DFT results

Compound  Space group  Case  Method  Remark  Result  experiment
LaYCu2O6  R32  -  DFT-HSE06  -  mean atomic volume 11 A^3/atom  -
lead(II) metasilicate  Pm-3m  -  MACE-MPA-0 (machine-learned potential)  -  ΔE_f -1.9 eV atom⁻¹  PbSiO3 (alamosite, P2/c): formation enthalpy -273.83 kcal/mol
Sc4RhIn  P4/mmm  -  MACE-MPA-0 (machine-learned potential)  -  ΔE_f -0.5 eV atom⁻¹  -
NiAg5  Cmmm  -  EAM (force field)  -  mean atomic volume 16 A^3/atom  -
CdZn3Se2Te2  Pm  -  DFT-PBEsol  -  frequency of the lowest Γ-point optical mode (negative values denote imaginary frequencies) 38.18 cm⁻¹  -
CuHg2GaSe4  I-42m  -  DFT-PBEsol  doubtful  lattice thermal conductivity in the c direction at room temperature 1.144 W m⁻¹ K⁻¹  -
HfPtPdAu  I-4m2  -  DFT-HSE06  -  elastic stiffness constant C13 157.7 GPa; elastic stiffness constant C33 305.2 GPa; elastic stiffness constant C44 104.6 GPa; VRH Poisson's ratio 0.315; isotropic aggregate V_P 4.305 km/s; aggregate shear-wave velocity V_S 2.238 km/s  -
RhPt3  P4/mmm  -  SevenNet-l3i5 (machine-learned potential)  -  relative energy vs. the Pm-3m polymorph 18.25 meV per atom  -
CsNaPH  P3m1  -  MACE-MPA-0 (machine-learned potential)  -  B_0 16 GPa  -
YTlSe2  P63/mmc  -  DD-RSH-CAM  -  calculated E_g^dir 2.944 eV  -
InBN2  P-4m2  pressurized to 1.5 GPa  HSEsol  -  calculated band gap E_g 2.0 eV  -
Mg2SnTe2Se2  P2  pressurized to 6 GPa  mBJ  -  calculated E_g^dir 0.479 eV  -
In2GaAl2As5  R3m  -  r2SCAN+D3(BJ)-ATM  -  average electron effective mass 0.07 mₑ  -
YGaO2Te  P4mm  -  DFT-PBEsol  -  mean atomic volume 18 A^3/atom  -
K2HSeI  P21/m  -  DFT (LDA)  -  mean atomic volume 29 A^3/atom  -
Te2As2Se  C2/m  -  SCAN+rVV10  -  mean atomic volume 26 A^3/atom  -